{"compound": "A15 niobium-tin", "system": "(211) face", "method": "r2SCAN meta-GGA", "surface formation energy [J m⁻²]": 1.97}
{"compound": "HfAu", "space_group": "Pm-3m", "system": "(310) surface", "method": "DFT (PBEsol)", "surface formation energy [J m⁻²]": 1.86}
{"compound": "AlTi₄N₃", "space_group": "P6₃/mmc", "method": "r2SCAN meta-GGA", "r2SCAN plasma frequency [eV]": 1.66, "line resistivity at 8 nm linewidth and 300 K (square cross-section, r2SCAN) [μΩ cm]": 99.6, "phonon-limited electrical resistivity at 77 K from the Ziman formula [μΩ cm]": 2.60, "τ_Drude (300 K, r2SCAN) [fs]": 39.3, "temperature coefficient of the phonon-limited resistivity at room temperature in r2SCAN [% per K]": 0.464, "resistivity anisotropy ρ_max/ρ_min (r2SCAN)": 1.05}
{"compound": "LiGdTe₂", "space_group": "P3m1", "system": "(0001) face", "method": "r2SCAN meta-GGA", "surface formation energy [J m⁻²]": 0.36}
{"compound": "In2SnTe", "space_group": "I-42d", "system": "(110) surface", "method": "r2SCAN meta-GGA", "valence band maximum below the vacuum level [eV]": 4.65}
{"compound": "AgAuO2", "space_group": "C2/m", "method": "r2SCAN meta-GGA", "shear modulus μ [GPa]": 15, "elastic modulus (E) [GPa]": 41}
{"compound": "Nd₃Bi₂Se", "space_group": "P-3m1", "method": "r2SCAN+rVV10", "formation enthalpy [eV per atom]": -1.51}
{"compound": "Sr₃LaSi₈", "space_group": "P-4m2", "method": "r2SCAN meta-GGA", "net magnetization [μB per atom]": 0.00}
{"compound": "V2O5", "space_group": "Pnma", "observed": "V2O5 (orthorhombic, Pmmn): optical gap = 2.2 eV (single crystal, optical absorption edge)", "method": "HSE06+D3", "calculated band gap [eV]": 3.69}
{"compound": "SrGa₄Se₇", "space_group": "Pc", "method": "r2SCAN+rVV10", "crystallographic density Dx [g/cc]": 4.84, "energy above the lowest-energy combination of other phases [meV atom⁻¹]": 30, "cohesive energy [eV per atom]": 3.71}
{"compound": "SrCa₂Si₂As₄", "space_group": "C2/c", "method": "r2SCAN meta-GGA", "cell volume per atom [A^3/atom]": 25.0}
{"compound": "LaAgOSe", "space_group": "P4/nmm", "method": "r2SCAN meta-GGA", "bulk modulus B [GPa]": 74}